Simulation summary

Within AM05, a N atom occupying an O lattice site (N_O) in Ag2PdO2 (Immm) (12.5% N doping) is found to have a theoretical HOMO-LUMO energy gap ΔEHL of 0.000 eV.

Within hybrid DFT (HSE06), Ga substituting for Al in SrAl2P2 (P63/mmc) (1 in 12) is found to have a theoretical HOMO-LUMO energy gap ΔEHL of 0.647 eV.

Within hybrid DFT (HSE06), InGaAs2 (R3) is found to have a theoretical HOMO-LUMO energy gap ΔEHL of 0.089 eV.

Within hybrid DFT (HSE06), a C atom occupying a N lattice site (C_N) in Sr4N2BrI (R-3m) (1 of 8 replaced) is found to have a theoretical HOMO-LUMO energy gap ΔEHL of 1.417 eV and a net μ_spin per cell of 1 μ_B.

Within DFT (r2SCAN), a Sn atom occupying an Al lattice site (Sn_Al) (next to 4 As) in Ga5Al2As6Sb (R3m) (1 of 6 replaced) is found to have a theoretical HOMO-LUMO energy gap ΔEHL of 0.000 eV.

A Ta atom occupying a Sb lattice site (Ta_Sb) (site 1 of 3) in SbTe (P-3m1) (1 of 18 replaced) was studied in r2SCAN+rVV10, where its theoretical HOMO-LUMO energy gap ΔEHL equals 0.000 eV.

A neutral Fe vacancy in LiTl2FeF6 (Fm-3m) (40-atom cell) was studied in DFT-PBEsol, where its theoretical HOMO-LUMO energy gap ΔEHL equals 0.288 eV.

An In atom occupying a Cd lattice site (In_Cd) (site 1 of 2) in Cd3HgSe2Te2 (Amm2) (8.33% In doping) was studied in vdW-DF, where its theoretical HOMO-LUMO energy gap ΔEHL equals 0.000 eV.

Te substituting for Mg (site 2 of 2) in Mg3V2O8 (Cmce) (1 in 6) was studied in hybrid DFT (HSE06), where its theoretical HOMO-LUMO energy gap ΔEHL equals 1.250 eV, its net μ_spin per cell equals 2 μ_B and its maximum site-projected spin moment equals 0.757 μ_B.

A Cl atom occupying a P lattice site (Cl_P) in wurtzite boron phosphide (1 of 36 replaced) was studied in GFN1-xTB (tight binding), where its theoretical HOMO-LUMO energy gap ΔEHL equals 0.055 eV.

Within PBE0, an In atom occupying a Cd lattice site (In_Cd) in Cd2SnBr6 (C2/m) (1 of 8 replaced) is found to have a theoretical HOMO-LUMO energy gap ΔEHL of 1.658 eV, a net μ_spin per cell of 1 μ_B and a maximum site-projected spin moment of 0.411 μ_B.

A neutral vacancy on the Sn sublattice (V_Sn) (6-fold site) in CsRbHgSn (Amm2) (32-atom simulation cell) was studied in SOGGA, where its theoretical HOMO-LUMO energy gap ΔEHL equals 0.000 eV.

A Ge atom occupying an Al lattice site (Ge_Al) (next to 3 P and 1 Sb) in Ga2Al2P3Sb (P3m1) (25% Ge doping) was studied in hybrid DFT (HSE06), where its theoretical HOMO-LUMO energy gap ΔEHL equals 0.000 eV.

Within evGW0@r2SCAN, a neutral vacancy on the As sublattice (V_As) in Al5P3As2 (C2) (30-atom simulation cell) is found to have a theoretical HOMO-LUMO energy gap ΔEHL of 0.986 eV.

Within SG4, a neutral vacancy on the In sublattice (V_In) (next to 3 As and 1 Sb) in In4Ga3As4Sb3 (Cm) (42-atom simulation cell) is found to have a theoretical HOMO-LUMO energy gap ΔEHL of 0.000 eV.

Within DFT-PBEsol, a neutral vacancy on the O sublattice (V_O) (site 2 of 5) in CrPO5 (Cc) (28-atom simulation cell) is found to have a theoretical HOMO-LUMO energy gap ΔEHL of 0.218 eV.

A S atom occupying a Cl lattice site (S_Cl) (site 2 of 2) in Rb4AuICl2 (P2/m) (1 of 8 replaced) was studied in RS-DDH, where its theoretical HOMO-LUMO energy gap ΔEHL equals 2.830 eV, its net μ_spin per cell equals 1 μ_B and its maximum site-projected spin moment equals 0.890 μ_B.

A neutral Sb antisite on the P site (Sb_P) (site 2 of 3) in Ga7P3As2Sb2 (Cm) (42-atom simulation cell) was studied in DFT-PBEsol (remark: doubtful: it relaxed to a cell whose proportions differ from the given one's by over 8%), where its theoretical HOMO-LUMO energy gap ΔEHL equals 0.000 eV.

Within r2SCAN+D3(BJ)-ATM, a neutral In antisite on the P site (In_P) (next to 4 In) in In6AlP2As5 (Cm) (42-atom simulation cell) (remark: doubtful: the moment doesn't fit the electron count, so bands are partly filled on this k-mesh) is found to have a theoretical HOMO-LUMO energy gap ΔEHL of 0.000 eV.

Within DFT (LDA), a Bi atom occupying a Te lattice site (Bi_Te) in Ag2HgGeS3Te (Cm) (1 of 4 replaced) is found to have a theoretical HOMO-LUMO energy gap ΔEHL of 0.000 eV.

Within hybrid DFT (HSE06), the neutral Ca self-interstitial (Ca_i) in CaInVF6 (P312) (27-atom simulation cell) is found to have a theoretical HOMO-LUMO energy gap ΔEHL of 0.525 eV, a net μ_spin per cell of 8 μ_B and a maximum site-projected spin moment of 2.373 μ_B.

Within DFT-PBEsol, a Li atom occupying a Pd lattice site (Li_Pd) (site 3 of 3) in tetragonal palladium sulfide (1 of 16 replaced) is found to have a theoretical HOMO-LUMO energy gap ΔEHL of 0.000 eV.

A N atom occupying a S lattice site (N_S) in ZrSn2SSe5 (Cm) (16.7% N doping) was studied in optPBE-vdW, where its theoretical HOMO-LUMO energy gap ΔEHL equals 0.000 eV.

Within DFT-PBEsol, a Sb atom occupying a S lattice site (Sb_S) (site 6 of 6) in Cd4Hg3S6Se (P1) (1 of 12 replaced) is found to have a theoretical HOMO-LUMO energy gap ΔEHL of 0.000 eV.